r²SCAN run on amorphous InGaZnO4 of low density (5.53 g/cm³), O atom (bonded to 1 Ga and 2 Zn; 3.51 Å from the defect) at an O vacancy holding one H (charge -1; as H on metal; the missing O was bonded to 1 In and 2 Zn; nearest metals Zn at 1.2 Å, In at 1.9 Å, Zn at 2.1 Å, Ga at 3.1 Å and Zn at 3.7 Å) (remark: such values missed their lab check; a learned potential made the glass; metals trap two of the electrons, and in HSE06 such forms are almost never as stable as charge +1; includes a lasting rearrangement of the glass) finished: C_Q (e²qQ/h) of ¹⁷O = 5.38 MHz, quadrupolar asymmetry parameter η_Q = 0.44